{"compound": "tetragonal Au4Cu4In", "space_group": "I4/m", "method": "PET-OMat-S (machine-learned potential)", "remark": "doubtful: it relaxed to a cell whose proportions differ from the given one's by over 8%", "lowest zone-center optical phonon frequency (negative if imaginary) [1/cm]": 38.93}
{"compound": "tetragonal Sc5Ni4Zn", "space_group": "P4/mmm", "method": "SevenNet-0 (machine-learned potential)", "lowest zone-center optical phonon frequency (negative if imaginary) [1/cm]": 37.88}